compound	space group	method	E_f [eV per atom]
GaZnSr	Imm2	DFT-HSE06	-0.38